CH3N(C)CHCH2N(CH2)CH2* dissociation into CH3N(C)CHCH2* and CH2NCH2* on the Al/Co-terminated CoAl(110) surface by harmonic transition-state theory on RPBE//rev-vdW-DF2 → base-10 logarithm of the forward reaction rate constant in s⁻¹ at 200 °C 5.1, base-10 logarithm of the forward reaction rate constant in s⁻¹ at 300 °C 6.6, base-10 logarithm of the forward reaction rate constant in s⁻¹ at 400 °C 7.7, log10 of the reverse rate constant in s⁻¹ at 300 °C, per site at unit coverages -4.2
reaction Ti(N(CH3)2)Cp(NH)* → Ti(N(CH3)2)(Cp)* + NH* on N/Ti-terminated TiN(100) by harmonic transition-state theory on RPBE//rev-vdW-DF2 → base-10 logarithm of the forward reaction rate constant in s⁻¹ at 200 °C -11.0, base-10 logarithm of the forward reaction rate constant in s⁻¹ at 300 °C -6.7, base-10 logarithm of the forward reaction rate constant in s⁻¹ at 400 °C -3.6, log10 of the reverse rate constant in s⁻¹ at 300 °C, per site at unit coverages 7.0
the reaction Sc(C2H5)I2* → ScI2* + C2H5* on Al/Sc-terminated Al3Sc(111) by harmonic transition-state theory on r2SCAN+rVV10//rev-vdW-DF2 (remark: the same calculation in rev-vdW-DF2 missed its lab check on barriers) → base-10 logarithm of the forward reaction rate constant in s⁻¹ at 200 °C 6.6, base-10 logarithm of the forward reaction rate constant in s⁻¹ at 300 °C 7.7, base-10 logarithm of the forward reaction rate constant in s⁻¹ at 400 °C 8.4, log10 of the reverse rate constant in s⁻¹ at 300 °C, per site at unit coverages 9.5
the reaction H2* → 2 H* on Ir(111) precovered with 7.8 CH per nm², 1.03 nm² cell by harmonic transition-state theory on r2SCAN+rVV10//rev-vdW-DF2 (remark: the same calculation in rev-vdW-DF2 missed its lab check on clean surfaces' barriers; a stray imaginary mode, so a lower structure may lie near; the saddle is mainly another motion than the bond's breaking) → base-10 logarithm of the forward reaction rate constant in s⁻¹ at 200 °C 9.5, base-10 logarithm of the forward reaction rate constant in s⁻¹ at 300 °C 9.9, base-10 logarithm of the forward reaction rate constant in s⁻¹ at 400 °C 10.2, log10 of the reverse rate constant in s⁻¹ at 300 °C, per site at unit coverages 6.0, log₁₀ of the reaction probability per gas-surface collision at 300 °C, without blocking by the layer -1.4
the reaction MoCl4* + AlH2* → AlH2Cl* + MoCl3* on Mo(110) by harmonic transition-state theory on rev-vdW-DF2 (remark: this method missed its lab check on barriers; only an estimate, as no saddle converged) → log10 k_fwd (s⁻¹ per site, unit coverages) at 200 °C 4.6, log10 k_fwd (s⁻¹ per site, unit coverages) at 300 °C 5.8, log10 k_fwd (s⁻¹ per site, unit coverages) at 400 °C 6.7, log10 of the reverse rate constant in s⁻¹ at 300 °C, per site at unit coverages 9.9
dissociation of adsorbed CHNH into CNH* and H* on Si-terminated CoSi2(111) by harmonic transition-state theory on optB88-vdW//rev-vdW-DF2 (remark: the same calculation in rev-vdW-DF2 missed its lab check on barriers; the barrier may be too low, as DFT didn't follow the whole path) → base-10 logarithm of the forward reaction rate constant in s⁻¹ at 200 °C 1.0, base-10 logarithm of the forward reaction rate constant in s⁻¹ at 300 °C 3.2, base-10 logarithm of the forward reaction rate constant in s⁻¹ at 400 °C 4.7, log10 of the reverse rate constant in s⁻¹ at 300 °C, per site at unit coverages 4.4
reaction Cu(hfac)2* → Cu(CF3C(O)CC(CF3)O)(hfac)* + H* on Al-terminated θ-CuAl2(001) precovered with 2.7 CH3 per nm², 1.83 nm² cell, hfac: hexafluoroacetylacetonate by harmonic transition-state theory on optB88-vdW//rev-vdW-DF2 (remark: the same calculation in rev-vdW-DF2 missed its lab check on clean surfaces' barriers; the surface itself rearranges; it may split as it lands; the barrier may be too high, as the path starts above the reactants' lowest state; may be too fast, as any rise to the separated fragments isn't counted) → base-10 logarithm of the forward reaction rate constant in s⁻¹ at 200 °C -11.2, base-10 logarithm of the forward reaction rate constant in s⁻¹ at 300 °C -6.9, base-10 logarithm of the forward reaction rate constant in s⁻¹ at 400 °C -3.9
elementary step Rh(CH2CHCH2)3* → Rh(CH2CHCH2)2(CH2CHCH)* + H* on O-covered Rh(111) with 5.1 preadsorbed O atoms per nm², in-plane cell area 1.57 nm² by harmonic transition-state theory on RPBE//rev-vdW-DF2 (remark: may be too fast, as any rise to the separated fragments isn't counted; the reactant is unbound in this method, so this means little) → base-10 logarithm of the forward reaction rate constant in s⁻¹ at 200 °C 2.9, base-10 logarithm of the forward reaction rate constant in s⁻¹ at 300 °C 4.7, base-10 logarithm of the forward reaction rate constant in s⁻¹ at 400 °C 5.9
the reaction CH2OH* → CHOH* + H* on Al-terminated Al3Ti(110) by harmonic transition-state theory on optB88-vdW//rev-vdW-DF2 (remark: the same calculation in rev-vdW-DF2 missed its lab check on barriers) → base-10 logarithm of the forward reaction rate constant in s⁻¹ at 200 °C 3.0, base-10 logarithm of the forward reaction rate constant in s⁻¹ at 300 °C 4.7, base-10 logarithm of the forward reaction rate constant in s⁻¹ at 400 °C 5.9, log10 of the reverse rate constant in s⁻¹ at 300 °C, per site at unit coverages 9.8
surface reaction HCOO_ads → HCO_ads + O_ads on single-crystal Co(0001) by harmonic transition-state theory on RPBE//rev-vdW-DF2 → base-10 logarithm of the forward reaction rate constant in s⁻¹ at 200 °C 0.7, base-10 logarithm of the forward reaction rate constant in s⁻¹ at 300 °C 2.7, base-10 logarithm of the forward reaction rate constant in s⁻¹ at 400 °C 4.2, log10 of the reverse rate constant in s⁻¹ at 300 °C, per site at unit coverages 7.2
AlH(CH3)* dissociation into AlH* and CH3* on the Al/Ni-terminated NiAl(110) surface by harmonic transition-state theory on rev-vdW-DF2 (remark: this method missed its lab check on barriers) → base-10 logarithm of the forward reaction rate constant in s⁻¹ at 200 °C 1.5, base-10 logarithm of the forward reaction rate constant in s⁻¹ at 300 °C 3.3, base-10 logarithm of the forward reaction rate constant in s⁻¹ at 400 °C 4.5, log10 of the reverse rate constant in s⁻¹ at 300 °C, per site at unit coverages 11.3
dissociation of Mo(NH)(OH)Cl* into Mo(NH)Cl* and OH* on Mo/N-terminated β-Mo2N(001) by harmonic transition-state theory on r2SCAN+rVV10//rev-vdW-DF2 (remark: the same calculation in rev-vdW-DF2 missed its lab check on barriers) → base-10 logarithm of the forward reaction rate constant in s⁻¹ at 200 °C 5.6, base-10 logarithm of the forward reaction rate constant in s⁻¹ at 300 °C 6.9, base-10 logarithm of the forward reaction rate constant in s⁻¹ at 400 °C 7.8, log10 of the reverse rate constant in s⁻¹ at 300 °C, per site at unit coverages 9.6
N(CH3)2* → CH3NCH2* + H* on the Si-terminated (10-11) surface of hexagonal MoSi2 by harmonic transition-state theory on optB88-vdW//rev-vdW-DF2 (remark: the same calculation in rev-vdW-DF2 missed its lab check on barriers) → base-10 logarithm of the forward reaction rate constant in s⁻¹ at 200 °C 3.5, base-10 logarithm of the forward reaction rate constant in s⁻¹ at 300 °C 5.2, base-10 logarithm of the forward reaction rate constant in s⁻¹ at 400 °C 6.4, log10 of the reverse rate constant in s⁻¹ at 300 °C, per site at unit coverages 3.4
reaction CH3C(O)2CHC(CH2)O* + O* → CH3C(O)2CHC(CH)O* + OH* on the Ru(10-11) surface by harmonic transition-state theory on r2SCAN+rVV10//rev-vdW-DF2 (remark: the same calculation in rev-vdW-DF2 missed its lab check on barriers; close to its periodic image, so may depend on the cell's size) → log10 k_fwd (s⁻¹ per site, unit coverages) at 200 °C -2.9, log10 k_fwd (s⁻¹ per site, unit coverages) at 300 °C -0.1, log10 k_fwd (s⁻¹ per site, unit coverages) at 400 °C 1.8, log10 of the reverse rate constant in s⁻¹ at 300 °C, per site at unit coverages 4.6
surface reaction NH2_ads → NH_ads + H_ads on RhAl(110), Al/Rh termination by harmonic transition-state theory on optB88-vdW//rev-vdW-DF2 (remark: the same calculation in rev-vdW-DF2 missed its lab check on barriers) → base-10 logarithm of the forward reaction rate constant in s⁻¹ at 200 °C 4.5, base-10 logarithm of the forward reaction rate constant in s⁻¹ at 300 °C 6.0, base-10 logarithm of the forward reaction rate constant in s⁻¹ at 400 °C 7.1, log10 of the reverse rate constant in s⁻¹ at 300 °C, per site at unit coverages 2.5
the reaction AlCl3F* → AlCl2F* + Cl* on Al/Ir-terminated IrAl(110) by harmonic transition-state theory on rev-vdW-DF2 (remark: this method missed its lab check on barriers) → base-10 logarithm of the forward reaction rate constant in s⁻¹ at 200 °C 8.1, base-10 logarithm of the forward reaction rate constant in s⁻¹ at 300 °C 8.9, base-10 logarithm of the forward reaction rate constant in s⁻¹ at 400 °C 9.5, log10 of the reverse rate constant in s⁻¹ at 300 °C, per site at unit coverages 4.5